Calculated properties

[DFT (r2SCAN)] BaAu2Ga2 (I4/mmm), +2.25% uniaxial strain along [001]: V/N = 23.4 Å3/atom
[DFT (PBEsol)] KMg4Sb3 (No. 123): directionally averaged hole effective mass (harmonic mean) = 0.443 m_0, Hill-averaged shear modulus GH = 6.54 GPa, Young's modulus E in the Hill approximation = 17.95 GPa, C11 = 61.60 GPa, C12 = 9.40 GPa
[PET-OMAD-S (machine-learned potential)] Mn3Fe (No. 221): longitudinal acoustic velocity (polycrystalline average) = 7.049 km/s, transverse sound velocity vt of the polycrystalline aggregate = 3.723 km/s, θD from the mean sound velocity = 571.0 K
[DFT (r2SCAN)] Cu4Hg2SiGeS8 (No. 6): calculated energy gap = 0.55 eV